Calculated properties

[HSE06 on r2SCAN geometries] cubic diamond (Fd-3m) with 1.56% substitution of C by Ga (dopant density 2.8×10²¹ cm⁻³), neutral dopants in a periodic supercell, undoped r2SCAN lattice parameters, without SOC (remark: not checked against measurements; unreliable, as the coarse k-mesh may polarize the carriers falsely; its carriers are neither clearly free nor bound): net magnetic moment per dopant = 0.78 Bohr magnetons, local magnetic moment of Ga = 0.12 Bohr magnetons, moment carried by the atoms neighbouring gallium = 0.24 Bohr magnetons
[DFT (r2SCAN)] F-43m InAs containing 5.6×10²⁰ cm⁻³ of Ti_In defects (3.12% of In sites), periodic neutral dopants, r2SCAN+rVV10 lattice of the undoped material, dopant site symmetry -42m, SOC not included (remark: not checked against measurements; another form is close in energy, and other methods may prefer it): net magnetic moment per dopant = 0.93 Bohr magnetons, local magnetic moment of Ti = 0.79 Bohr magnetons, moment carried by the atoms neighbouring titanium = -0.07 Bohr magnetons
[TASK on r2SCAN+rVV10 geometries] 2H-stacked WS2 (P63/mmc) in which fluorine substitutes for 1% of the sulfur atoms (impurity density 3.7×10²⁰ cm⁻³), layered bulk, q = 0 dopants in a periodic supercell, cell fixed at the host r2SCAN+rVV10 lattice, dopant site m, spin-orbit coupling not included (remark: not checked against measurements; another form is close in energy, and other methods may prefer it): net magnetic moment per dopant = 1 Bohr magnetons, local magnetic moment of F = 0.04 Bohr magnetons, moment carried by the atoms neighbouring fluorine = 0.81 Bohr magnetons
[TASK on r2SCAN+rVV10 geometries] 2H-stacked WSe2 (P63/mmc) in which bromine substitutes for 1.56% of the selenium atoms (impurity density 5.0×10²⁰ cm⁻³), bulk layered compound, periodic impurities in the neutral charge state, lattice vectors from r2SCAN+rVV10 before doping, SOC off (remark: not checked against measurements; its carriers are neither clearly free nor bound): net magnetic moment per dopant = 0.73 Bohr magnetons, local magnetic moment of Br = 0.02 Bohr magnetons, moment carried by the atoms neighbouring bromine = 0.53 Bohr magnetons
[LAK on r2SCAN geometries] P6_3mc AlN with a substitutional C_Al concentration of 6.7×10²⁰ cm⁻³ (1.39% of Al sites), neutral dopants repeated periodically, r2SCAN lattice constants of the undoped host, site symmetry m (Cs), SOC neglected (remark: not checked against measurements; another form is close in energy, and other methods may prefer it): net magnetic moment per dopant = 1 Bohr magnetons, local magnetic moment of C = 0.47 Bohr magnetons, moment carried by the atoms neighbouring carbon = 0.00 Bohr magnetons
[LAK on r2SCAN geometries] F-43m AlAs containing 3.4×10²⁰ cm⁻³ of Sn_Al defects (1.56% of Al sites), neutral dopants in a periodic supercell, undoped r2SCAN lattice parameters, without SOC (remark: not checked against measurements; its carriers are neither clearly free nor bound): net magnetic moment per dopant = 0.13 Bohr magnetons, local magnetic moment of Sn = 0.02 Bohr magnetons, moment carried by the atoms neighbouring tin = 0.03 Bohr magnetons
[LAK on r2SCAN geometries] hexagonal SiC (4H, P6₃mc) with 1.3×10²¹ Zn atoms/cm³ occupying 2.78% of the Si positions, r2SCAN cell dimensions of the dopant-free crystal, periodic neutral dopants, h site 4-fold coordinated by C, local point group 3m, spin-orbit effects excluded (remark: not checked against measurements; another form is close in energy, and other methods may prefer it): net magnetic moment per dopant = 1.97 Bohr magnetons, local magnetic moment of Zn = 0.19 Bohr magnetons, moment carried by the atoms neighbouring zinc = 0.69 Bohr magnetons
[TASK on r2SCAN geometries] F-43m AlP containing 7.6×10²⁰ cm⁻³ of O_P defects (3.12% of P sites), regular array of uncharged dopant atoms, r2SCAN-optimized cell of the undoped host, site point group 3m, spin-orbit effects omitted (remark: not checked against measurements): net magnetic moment per dopant = 1 Bohr magnetons, local magnetic moment of O = 0.04 Bohr magnetons, moment carried by the atoms neighbouring oxygen = 0.22 Bohr magnetons